DFT results

monoclinic Mg6Cd2Zn4Te3S9 (Pm, no. 6) was studied in GGA-PBEsol, where its average distance from S to its 4 nearest neighbors equals 2.453 Å and its average distance from Te to its 4 nearest neighbors equals 2.666 Å.
Within GGA-PBEsol, Ag2HgGeS2Te2 (C2) is found to have an average distance from S to its 4 nearest neighbors of 2.468 Å.
monoclinic Mg2AgGaSeS3 (Cm, no. 8) was studied in HSE, where its average distance from S to its 4 nearest neighbors equals 2.444 Å and its average distance from Se to its 4 nearest neighbors equals 2.547 Å.
Within HSE, orthorhombic Mg3ZnSeS2Te (Pmm2, no. 25) is found to have an average distance from S to its 4 nearest neighbors of 2.462 Å.
Within HSE, orthorhombic Mg2TeS (Cmmm, no. 65) is found to have an average distance from S to its 4 nearest neighbors of 2.470 Å.
Cd2SeS (Cmmm) was studied in GGA-PBEsol, where its average distance from S to its 4 nearest neighbors equals 2.537 Å.
Within r²SCAN, monoclinic MgHg2S3 (magnesium mercury sulfide) (Cm, no. 8) is found to have an average distance from S to its 4 nearest neighbors of 2.529 Å.
Within r²SCAN, monoclinic Lu4Te3SO3 (C2, no. 5) is found to have an average distance from S to its 4 nearest neighbors of 2.580 Å and an average distance from O to its 4 nearest neighbors of 2.316 Å.
Within r²SCAN, Cu2Bi2HfO4SeS (Cmcm) is found to have an average distance from S to its 4 nearest neighbors of 2.390 Å.
monoclinic RhSeSO8 (Cm, no. 8) was studied in rev-vdW-DF2, where its average distance from S to its 4 nearest neighbors equals 1.507 Å and its average distance from Se to its 4 nearest neighbors equals 1.714 Å.
Within r²SCAN, triclinic Pd4SeS3 (P-1, no. 2) is found to have an average distance from S to its 4 nearest neighbors of 2.351 Å.
monoclinic Cd2Hg2Zn4Se5S3 (Pm, no. 6) was studied in GGA-PBEsol, where its average distance from S to its 4 nearest neighbors equals 2.444 Å and its average distance from Se to its 4 nearest neighbors equals 2.545 Å.
Within r²SCAN, BeHg3TeS3 (Amm2) is found to have an average distance from S to its 4 nearest neighbors of 2.503 Å.
Within HSE, Cd2Ga8P8SeS (Pm) is found to have an average distance from S to its 4 nearest neighbors of 2.484 Å and an average distance from Se to its 4 nearest neighbors of 2.564 Å.
Within GGA-PBEsol, monoclinic Cu2SnS3 (copper tin sulfide) (Cc, no. 9) is found to have an average distance from S to its 4 nearest neighbors of 2.342 Å.
dolerophanite (Cu2SO5) was studied in r²SCAN, where its average distance from S to its 4 nearest neighbors equals 1.481 Å.
orthorhombic Mg2Cd3SeSTe3 (C2221, no. 20) was studied in HSE, where its average distance from S to its 4 nearest neighbors equals 2.588 Å.
Within r²SCAN, monoclinic Ag2Ta2Se5S (Cm, no. 8) is found to have an average distance from S to its 4 nearest neighbors of 2.673 Å and an average distance from Se to its 4 nearest neighbors of 2.698 Å.
Cu2ZnIn2S5 (Cm) was studied in r²SCAN, where its average distance from S to its 4 nearest neighbors equals 2.389 Å.